Computed values

zinc-blende SiGe (F-43m), Sn on Ge's site next to a vacancy of Si, an ordered alloy, charge 0, spin 1, about C3v symmetry, nucleus: Si with 4 Ge at 2.39 to 2.41 Å, 2.4 Å from the atom with the most spin, mean of 6 alike / r²SCAN on HSE06 geometries (remark: the ground state is unsure; probably depends on the cell's size) / site spin magnetisation (Voronoi-cell integration): 0.037 electrons
2H-AlN, boron-germanium pair (B_Al–Ge_Al), charge +1, Cs symmetry, local vibrational mode: the 2nd highest of 2, in a phonon gap / r2SCAN meta-GGA / KE(N)/KE(mode) for N at 1.65 Å from defect B (higher ratio of 2 such atoms): 0.23 / proportion of the vibrational mode's kinetic energy carried by an N neighbour 1.65 Å away from the B of the defect (lesser share of 2 such neighbours): 0.22 / mode kinetic energy fraction on the defect B: 0.12 / fractional contribution to the kinetic energy of the mode from one nitrogen atom located 1.79 Å from the defect boron: 0.06
the gas-phase protolysis Ni(dmap)2 + CH3OH → Ni(CH3O)(dmap) + Hdmap, Hdmap: 1-dimethylamino-2-propanol, dmap: 1-dimethylamino-2-propoxide / ωB97M-V//ωB97X-D3(BJ) (ωB97X-V for some structures) (remark: this method missed its lab check on activation energies; the saddle lies below the separated products; spin-contaminated) / ΔH‡ (298 K, singlet path, vs. separated reactants): 14.8 kJ/mol
wurtzite AlN alloyed with Mg and V at 25% and 12.5% of the cation sites, respectively, stress-free, one quasi-random Al30Mg12V6N48 cell, lowest unconstrained path found for polarization reversal in 48 formula units / HSE06 on r²SCAN+rVV10 geometries / calculated energy band gap (at the transition state): 1.58 eV
polar orthorhombic (Pca21) Hf0.25Zr0.75O2 with Ca on 6.25% of the cation sites and compensating vacancies on 3.12% of the O sites, stress-free, one quasi-random Zr23Hf7Ca2O62 cell, uniform polarization reversal with the polar and spacer layers swapping roles / DFT (PBEsol) (remark: not checked against measurements) / switching barrier E_b: 46.9 meV per formula unit / E_reversed − E_initial (dopants fixed in place): 41.9 meV per formula unit / spontaneous polarization P_s (half the switched charge along c): 44.3 μC cm⁻²
zero-bias junction of FE Hf0.5Zr0.5O2(001) (Pca2_1) with N-terminated TiN(111) on both sides, 8 cation planes thick, ordered alloy, rock-salt TiN strained to fit the film, abrupt single-domain model, polarization counted from cubic fluorite, with 1/2 H added for each outermost cation at its top interface, polarized toward the top interface / PBEsol with a finer k-mesh on r²SCAN+rVV10 geometries (remark: not checked against measurements; an electrode reconstructed; an electrode reconstructed in the reference capacitor; includes any change in the interface's reconstruction) / energy change from the stoichiometric interface, relative to H2 at 0 K, uncorrected: -0.72 eV per H added
monoclinic HfO2 (P2_1/c), calcium-titanium pair (Ca_Hf–Ti_Hf), in its lowest form at each charge / DD-r²SCAN (remark: the pair may not be bound; the supercell may bias an open shell's anisotropy; not checked against measurements) / lowest eigenvalue of the elastic dipole tensor in charge state -3, with the Fermi level at the VBM (positive for lattice expansion): 7.6 eV / elastic dipole tensor, middle principal component, q = -3, E_F at VBM, positive if the defect expands the lattice: 9.2 eV / largest principal elastic dipole component, q = -3, Fermi level referenced to and set at the VBM (positive sign for lattice dilation): 21.9 eV
S monomer on Zr(0001) / RPBE (remark: the same calculation in r2SCAN+rVV10 missed its lab check on barriers; the program warned about an electronic state; the slab's magnetism may be an artefact) / lowest-barrier direction's hop activation energy: 0.170 eV
hydroxylated bixbyite In2O3(111) with 3.4 bridging OH/nm², reaction O-H* + Ta(NMe2)5 → O-Ta(NMe2)4* + HNMe2 (first ligand exchange), 1.78 nm² cell / HSE06-D3(BJ)//r²SCAN+rVV10 (remark: not checked against measurements) / adsorption energy prior to reaction, negative for binding: -1.54 eV / E_rxn (separated products vs. separated reactants): -1.68 eV / E(separated products, best site found) − E(separated reactants): -2.18 eV
Pd in place of one Ru atom 4.6 Å below the Ru(10-10) surface / BEEF-vdW on rescaled rev-vdW-DF2 geometries (remark: the same calculation in rev-vdW-DF2 missed its lab check on pure metals) / formation energy of substitutional Pd on the Ru site (referenced to the elemental solids): 0.52 eV
polar orthorhombic (Pca21) Hf0.25Zr0.75O2 with Sr on 6.25% of the cation sites and compensating vacancies on 3.12% of the O sites, stress-free, one quasi-random Zr23Hf7Sr2O62 cell, single domain, axis 1 the long one and 3 along the polarization as counted from fluorite / DFT (PBEsol) (remark: not checked against measurements) / stiffness tensor element c11: 334 GPa / stiffness tensor element c22: 331 GPa / stiffness tensor element c33: 336 GPa / stiffness tensor element c23: 113 GPa / stiffness tensor element c13: 110 GPa / stiffness tensor element c12: 133 GPa
one F atom replacing one O atom in a-InGaZnO4, at an O site originally bonded to Zn at 1.96 Å, In at 2.03 Å, In at 2.08 Å, Fermi level at the conduction band minimum, against ½F2 and ½O2 / r2SCAN meta-GGA (remark: a learned potential made the glass; not checked against measurements; one site in one model) / E_form, charge state +1: -1.11 eV
cubic O3Y2, hafnium-hafnium pair (Hf_Y–Hf_Y), charge -1, spin 1/2, on the Y site with 6 O at a mean 2.28 Å and the Y site with 6 O at a mean 2.28 Å, about C1 symmetry, nucleus: O with 4 Y at 2.23 to 2.27 Å, 4.42 Å from the atom with the most spin / r²SCAN on HSE06 geometries / electric quadrupole interaction constant eQV_zz/h of O-17: -0.96 MHz / site spin magnetisation (Voronoi-cell integration): 0.061 electrons
(Gd_Hf, V_O) defect pair at the 180° domain wall parallel to (100) in the polar orthorhombic Pca2₁ phase of HfO2, with the tetragonal pattern reversed and the polar layers in register, charge +1, defect at (0, 0, 0) and (0.25, -0.25, 0.25) of the non-polar parent's cell, 3-fold O site, one defect per 51 Å² of wall / HSE06 on r²SCAN+rVV10 geometries (remark: not checked against measurements; the wall slides freely from some places; uncorrected for its images' field, which can attract the wall) / defect binding energy at the domain wall, where positive values favour binding: 1.498 eV
zinc-blende AsGa, silicon-vacancy pair (Si_Ga–V_Ga), charge 0, spin 1, about C1 symmetry, nucleus: Si with 4 As at 2.36 to 2.40 Å, part of the defect, 6.11 Å from the atom with the most spin / HSE06 hybrid DFT (remark: the ground state is unsure) / site spin magnetisation (Voronoi-cell integration): 0.007 electrons / atomic p spin population ρ_p (PAW sphere): 0.002 electrons / N_d↑ − N_d↓ in the atom's PAW sphere: 0.001 electrons
anatase (O2Ti), vanadium atom occupying a titanium lattice site, charge 0, spin 1/2, about Cs symmetry, nucleus: V with 6 O at 1.77 to 2.08 Å, part of the defect and with the most spin / HSE06 hybrid DFT (remark: transition-metal guests' couplings missed their lab check; the orbital term is left out, and may be large) / weakest principal component of the vanadium-51 hyperfine coupling: -17.6 MHz / second-strongest principal component of the vanadium-51 hyperfine coupling: -21.6 MHz / ⁵¹V HFC tensor eigenvalue with the largest absolute value: -355 MHz / core-electron contribution to the ⁵¹V Fermi contact coupling: -248 MHz
free-standing (010) slab of polar orthorhombic (Pca21) Hf0.5Zr0.5O2 with 6 cation layers, polar axis c, Hf and Zr in alternate planes, 2×1 cell, bare, doped with 1 Ti for Hf per 53 Å² cell, dopants in the outermost cation layer / LDA on r²SCAN+rVV10 geometries (remark: the same calculation in r2SCAN+rVV10 missed its lab check) / Ti segregation energy relative to the film centre (negative if favourable): -0.767 eV per Ti
the aqueous cleavage of the W-O bond of WO2(OH)-OWO2OH (a cluster model of WO3) by water, 2 further explicit waters, in pure water, hydrolysis / LC-ωPBE-D3(BJ)/SMD//B3LYP-D4 (remark: this method missed its lab check; in ωB97M-V/SMD it lies below a neighboring minimum, so is no barrier from that side; includes the metal's uptake of water; the metal may hold too few waters; forms with a further bridge, which can be much lower, were left out) / Gibbs energy of activation Δ‡G from separated reactants (tungsten–oxygen bond cleavage, T = 25 °C): -5.3 kJ/mol
antiparallel bilayer of CdCl2 on ZrSe2 halfway between AbC AcB and AbC BaC stacking, sites lettered from the bottom, anions in capitals, strained to a common lattice / r²SCAN+rVV10 (remark: not checked against measurements) / stacking energy with respect to AbC AcB: 17.49 meV per unit cell / interlayer distance between facing atomic planes: 3.215 Å / electrostatic potential difference (vacuum above minus vacuum below): 56.4 mV
amorphous ternary oxide containing gallium and zinc in a mole ratio of 1 to 5, Zn atom (bonded to 4 O; 2.46 Å from the defect) at interstitial H (charge +1; as a hydroxyl; nearest metals Zn at 2.5 Å, Zn at 2.5 Å, Ga at 2.7 Å, Zn at 2.9 Å and Zn at 3.3 Å) / LAK on r²SCAN geometries (remark: such values missed their lab check; a learned potential made the glass) / ⁶⁷Zn quadrupole coupling constant (C_Q): -14.4 MHz
ferroelectric LiNbO3, copper atom occupying a niobium lattice site (Cu_Nb), in the growth that favours it most, with chemical potentials relative to the elements of -0.47 eV for Cu and -7.72 eV for Nb / r²SCAN with HSE06 band edges (remark: not checked against measurements) / ΔE_f(q = -3) with the Fermi energy at the VBM: 10.33 eV / ΔE_f(q = -4) with the Fermi energy at the VBM: 14.18 eV / defect formation energy at mid-gap: 2.65 eV
Al3Pt2 (P-3m1), unsupported (10-10) film with a thickness of 0.8 nm, made, 7 atomic layers, both faces Al-terminated, 300 K, current along [1-210] / RPBE on rescaled r²SCAN geometries (remark: not checked against measurements) / ballistic electrical conductance per unit transverse length: 2.77 G₀/nm / specific ballistic conductance G_b/A: 0.264 ×10¹⁵ S/m² / ballistic conductance per area normalized to the bulk value: 0.558 / bulk-normalized conductivity (CRTA, same τ as bulk): 0.443
reaction Al(N(CH3)2)2I* → Al(N(CH3)2)I* + N(CH3)2* on Al/Cu-terminated η2-CuAl(001) (axes b < c < a) / RPBE//rev-vdW-DF2 (remark: the barrier may be too low, as DFT didn't follow the whole path) / transition-state energy relative to the adsorbed reactant: 0.96 eV / transition-state energy relative to the gas-phase reactant: -0.65 eV
Co(iPr-dad)2 adsorbed on Si-terminated CoSi2(111) precovered with 6.1 H per nm², 1.49 nm² cell, iPr-dad: 1,4-diisopropyl-1,4-diazabutadiene / optB88-vdW//rev-vdW-DF2 (remark: the same calculation in rev-vdW-DF2 missed its lab check on clean surfaces) / adsorption energy ΔE_ads (exothermic negative): -1.61 eV / shift in adsorption energy vs. the clean surface (positive if weaker): 0.10 eV